First-principles data

MACE-MPA-0+D3(BJ) (machine-learned potential) predicts that a neutral gold vacancy defect (v_Au) in AgAuS2 (#14) (32 atoms per supercell, pure elements as reference) has an E_form of 1.93 eV. PET-OMat-S (machine-learned potential) predicts that a scandium-for-titanium substitution (Sc_Ti) in Ca2TiIr3 (#194) (1-in-6 replacement) has a substitutional energy of 0.07 eV.